r²SCAN+rVV10 predicts that FrNbBr6 in C2/c has an energy above the convex hull of 0.0 meV atom⁻¹, a theoretical density of 4.98 g/cc and a formation energy per atom including spin-orbit coupling of -1.314 eV atom⁻¹.

r²SCAN+rVV10 gives the 99Ru Mössbauer spectrum of Pr6RuBr10 in P-1 an isomer shift at Ru nuclei with respect to a metallic Ru absorber of 0.49 mm/s, a nuclear quadrupole coupling constant of ruthenium of -1.46 mm/s, a principal component of the electric field gradient at the ruthenium site of -18.9 ×10²¹ V/m² and a η_Q(Ru) of 0.16.

r2SCAN gives ZnAl in P4/nmm a ρ × λ (worst axis) of 9.39 ×10⁻¹⁶ Ω m².

r2SCAN gives Pd2PtAgAu4 in P4/mmm a mean atomic volume of 16.5 Å3/atom.

r2SCAN predicts that Pd5PtIn2 in Pbam has an absorptive part ε_2 of the interband dielectric function averaged from 800 to 2500 nm of 28.

r2SCAN gives Sc2CrC3 in Pbam a volume dependence of the magnetic moment, ∂ln m/∂ln V of 4.83 and a bulk modulus −V(∂P/∂V) of 177 GPa.

r2SCAN gives Sr3Au9Ga2 in Immm a free-carrier plasma energy without interband screening of 4.32 eV, a lowest unscreened intraband plasma energy over electric-field directions of 3.83 eV, a Q_LSP (−ε′/ε″) at 633 nm of 0.64, an opaque-surface solar absorptance α_sol of 33 %, a VLT (10 nm film) of 31 % and a width of the hyperbolic region of 0.00 eV.

HSE06 predicts that Ba3Zr2O6 in I4/mmm has a calculated E_g of 0.00 eV.